Computed values

## TiN (No. 225), freestanding [110]-oriented nanowire, 0.49 nm in diameter,, Ti3N3 per period, 6 atoms in total
DFT-r2SCAN results
share of the bulk's bonds lost in the ideal cut (bonds of up to 2.54 Å): 39 %
share of undercoordinated atoms in the ideal cut: 100 %

## underdense amorphous InGaZnO4 of density 5.24 g/cm³, O atom (neighbours Zn at 1.90 Å (which has 3 O), Zn at 1.90 Å (3 O), Zn at 1.95 Å (4 O); 2.81 Å from the defect) at an O vacancy holding one H (charge +1; as H on metal; the missing O was bonded to 1 In and 2 Zn; nearest metals In at 1.9 Å, Zn at 2.2 Å, Zn at 2.3 Å, Zn at 3.3 Å and In at 4.1 Å)
r2SCAN ΔSCF results
remark: not checked against measurements; a learned potential made the glass; includes a lasting rearrangement of the glass; without the cell's charged background, about 0.2 eV higher per unit of positive charge
core-level O 1s binding-energy shift (relative to its element's mean in the defect-free film): -0.30 eV

## Si2N2O (No. 36), Cu_Si, charge -2, spin 1/2, about C1 symmetry, nucleus: Cu with 1 O at 1.85 Å and 3 N at 1.89 to 2.02 Å, part of the defect and with the most spin
PBEsol on HSE06 geometries results
remark: not checked against measurements
quadrupole coupling eQVzz/h of ⁶³Cu: 75.2 MHz

## LaCuPb (P63/mmc), r2SCAN structure
DFT-PBEsol results
mean Fermi velocity: 4.94 ×10⁵ m/s

## the aqueous cleavage of the Sc-O bond of Sc(OH)F(H2O)-OSc(OH)2(H2O) (a cluster model of Sc2O3) by F⁻, 3 further explicit waters, etchant at 1 mol/L, a path on which the metal first binds the new group
r2SCAN-D4/SMD//B3LYP-D4 results
remark: this method missed its lab check; the metal has fewer neighbors than in many solids, so may react far more easily than its film; the metal may hold too few waters; ωB97M-V's barriers on metals are below measured ones; forms with a further bridge, which can be much lower, were left out
Gibbs energy barrier at 25 °C (largest rise from the reactants or any minimum reached first): 44.1 kJ/mol
log10 of the Eyring rate per bond in s⁻¹ (25 °C, 1 mol/L of etchant): 5.1

## single V atom on S-deficient freestanding monolayer 1H-WS2, one S atom removed from the top surface, relaxed adsorption geometry, approach from above
r2SCAN+rVV10 results
Bader charge of V: 0.92 e
Hirshfeld moment of V: 1.57 μB
net spin moment: 1 μB
shortest V-W distance: 2.56 Å
shortest V-S distance: 2.71 Å

## Pbcn Hf0.5Zr0.5O2 (101) slab in vacuum (12 cation layers), indexing cell: 4.9 × 5.7 × 5.2 Å, cation order: alternating Hf/Zr planes, adsorbates: none
r2SCAN+rVV10 results
remark: not checked against measurements
surface stress along the cell's 5.69 Å edge (positive if tensile): 2.55 N/m
surface stress perpendicular to the cell's 5.69 Å edge (positive if tensile): 4.41 N/m
magnitude of the shear surface stress along the cell's 5.69 Å edge: 0.33 N/m

## ScCuGe (No. 189), r2SCAN-relaxed structure
PBEsol + Boltzmann transport with a constant relaxation time results
remark: the same calculation in r2SCAN missed its lab check on Hall coefficients for a constant mean free path; the mean Hall coefficient's sign depends on the scattering that is assumed; so anisotropic that a polycrystal's value can lie far from the mean
ordinary weak-field Hall coefficient at 295 K (negative if electron-like) (field along a): -10.8 ×10⁻¹⁰ m³/C
ordinary weak-field Hall coefficient at 295 K (negative if electron-like) (field along c): 42.2 ×10⁻¹⁰ m³/C
ordinary weak-field Hall coefficient at 295 K (negative if electron-like) (averaged over directions): 6.86 ×10⁻¹⁰ m³/C

## amorphous multicomponent oxide with In, Ga and Zn cations in a mole ratio of 2:1:2, O atom (bonded to 1 In, 1 Ga and 1 Zn; 2.72 Å from the defect) at an O vacancy holding two H (charge +2; as one H on metal and a hydroxyl; the missing O was bonded to 2 In, 1 Ga and 1 Zn; nearest metals Zn at 1.9 Å, In at 2.2 Å, Ga at 2.4 Å, In at 2.6 Å and Zn at 3.2 Å)
HSE06 on r2SCAN geometries results
remark: such values missed their lab check; a learned potential made the glass
quadrupole coupling C_Q of ¹⁷O: 4.60 MHz

## rutile phase of TiO2, film orientation (001), coherent with RuO2 substrate, space group P42/mnm, ideal rutile basis with a ≤ b
DFT-PBEsol results
remark: the same calculation in PBEsol on the r2SCAN+rVV10 structure missed its lab check
optical permittivity along a: 7.63
optical permittivity along b: 7.63
optical permittivity along c: 8.66

## amorphous In-Ga-Zn oxide (In:Ga:Zn = 1:1:2), Ga atom (bonded to 5 O; 3.73 Å from the defect) at an O vacancy holding one H (charge -1; as H on metal; the missing O was bonded to 1 In and 2 Zn; nearest metals Zn at 1.6 Å, Zn at 1.9 Å, In at 2.0 Å, Zn at 3.0 Å and Zn at 3.1 Å)
DFT-r2SCAN results
remark: not checked against measurements; a learned potential made the glass; it may ionize in a larger cell; metals trap two of the electrons, and in HSE06 such forms are almost never as stable as charge +1; without the cell's charged background, about 0.2 eV higher per unit of positive charge; with the core hole its sign may differ
initial-state Ga 1s binding-energy shift (relative to its element's mean in the defect-free film): 0.45 eV
initial-state Ga 1s binding-energy shift (relative to the same atom without the defect): -0.01 eV

## amorphous HfO2 with 6.7 OH/nm², dichlorobis(cyclopentadienyl)hafnium adsorbed on a full inhibitor layer of acetylacetone (enol) (bound by Hacac + OH* → C5H7O2* + H2O; 3.3 per nm²), less one molecule per cell,, lateral cell area 1.19 nm², under 10 Pa of gas
transition-state theory on r2SCAN+rVV10 results
remark: not checked against measurements; one patch of a glass that a learned potential made; with estimated vibrations
log10 of the equilibrium fractional coverage by the intact molecule, ignoring reactions (250 °C): -8.1